First-principles data

## HfZrCl8 [P2], +3% biaxial strain in the (001) plane
PBE+D3(BJ) results
unit-cell edge length a: 6.379 Å
unit-cell parameter b: 7.616 Å
lattice parameter c: 6.294 Å
density: 3.192 g/cm3
average nearest-neighbor distance ⟨d_NN⟩: 2.392 Å
minimum first-shell coordination distance d_min of Cl: 2.312 Å

## nickel phosphorus triselenide [No. 146], (0001) in-plane biaxial strain of -0.75%
r2SCAN+rVV10 results
unit-cell edge length a: 6.094 Å
lattice parameter c: 19.76 Å
density: 5.121 g/cm3
average nearest-neighbor distance ⟨d_NN⟩: 2.265 Å
minimum first-shell coordination distance d_min of Ni: 2.543 Å
longest center-to-vertex distance in the Ni coordination polyhedron: 2.544 Å